At the WC level, cubic Cu1 Ru1 (space group No. 221) (at 12 GPa) shows an electronic density of states near the Fermi level (within about 0.2 eV) of 1.160 states/eV per atom and an average electron speed at the Fermi level of 4.009 10⁵ m/s.
At the LAK level, trigonal Co1 Cu1 Pd1 (space group No. 164) (+1.5% isotropic strain within the (0001) plane) shows an electronic density of states near the Fermi level (within about 0.2 eV) of 0.673 states/eV per atom, a degree of spin polarisation around EF of -59.27 % and a largest single-site spin moment (m_max) of 2.114 Bohr magnetons.
At the DFT-PBEsol level, monoclinic Pd1 Pt1 Se2 Te2 (space group No. 6) (+2.4% uniaxial strain parallel to [010]) shows an electronic density of states near the Fermi level (within about 0.2 eV) of 0.415 states/eV per atom, a strain energy per atom of 4.127 meV/atom and a σ_uniaxial (tensile > 0) of 2.565 GPa.
According to DFT-PBEsol, tetragonal Cr3 P1 Pb1 (space group No. 113) (remark: doubtful) has an electronic density of states near the Fermi level (within about 0.2 eV) of 0.660 states/eV per atom, a degree of spin polarisation around EF of 30.13 % and a largest single-site spin moment (m_max) of 2.474 Bohr magnetons.
According to AM05, tetragonal Au1 Pb2 (space group No. 140) has an electronic density of states near the Fermi level (within about 0.2 eV) of 0.370 states/eV per atom.
At the MS2 level, tetragonal Li1 Zn1 (space group No. 123) shows an electronic density of states near the Fermi level (within about 0.2 eV) of 0.297 states/eV per atom and an average electron speed at the Fermi level of 10.92 10⁵ m/s.
According to DFT-PBEsol, Ni6InAs (space group P4/mmm) (+1.2% biaxial strain in the (100) plane) (remark: doubtful) has an electronic density of states near the Fermi level (within about 0.2 eV) of 0.597 states/eV per atom.
At the DFT-PBEsol level, hexagonal Ru1 Si1 (space group No. 187) shows an electronic density of states near the Fermi level (within about 0.2 eV) of 0.574 states/eV per atom and an average electron speed at the Fermi level of 6.528 10⁵ m/s.
At the DFT (LDA) level, FeCoPt (space group C2/m) (+3% biaxial strain in the (100) plane) shows an electronic density of states near the Fermi level (within about 0.2 eV) of 1.075 states/eV per atom, a degree of spin polarisation around EF of -57.68 %, a largest single-site spin moment (m_max) of 2.707 Bohr magnetons, a strain energy per atom of 26.34 meV/atom and a mean in-plane stress (negative in compression) of 11.41 GPa.
According to optB88-vdW, orthorhombic Nb1 Si2 Ti1 (space group No. 71) has an electronic density of states near the Fermi level (within about 0.2 eV) of 0.480 states/eV per atom and an average electron speed at the Fermi level of 5.279 10⁵ m/s.
According to DFT-PBE, Pt3Cd3In2 (space group Pmm2) (on the lattice of Pt3Cd3Ge2) has an electronic density of states near the Fermi level (within about 0.2 eV) of 0.310 states/eV per atom.
According to r2SCAN+rVV10, orthorhombic Ag1 Fe1 H4 (space group No. 65) has an electronic density of states near the Fermi level (within about 0.2 eV) of 0.466 states/eV per atom, a degree of spin polarisation around EF of -78.88 % and a largest single-site spin moment (m_max) of 2.337 Bohr magnetons.
At the rev-vdW-DF2 level, tetragonal N2 Nb1 Ti1 (space group No. 123) shows an electronic density of states near the Fermi level (within about 0.2 eV) of 0.484 states/eV per atom and a total-energy difference E − E_Pmm2 of -102.5 meV/atom.
According to DFT-PBE, rhombohedral Cd1 Ga5 P4 (space group No. 160) has an electronic density of states near the Fermi level (within about 0.2 eV) of 0.219 states/eV per atom.
According to optB86b-vdW, Sr2FeNbO6 (space group P4/mmm) (+4.5% biaxial strain in the (110) plane) has an electronic density of states near the Fermi level (within about 0.2 eV) of 0.253 states/eV per atom, a degree of spin polarisation around EF of -50.19 % and a largest single-site spin moment (m_max) of 3.348 Bohr magnetons.
According to DFT-PBE, hexagonal P4 Se1 Ti2 (space group No. 187) has an electronic density of states near the Fermi level (within about 0.2 eV) of 0.579 states/eV per atom.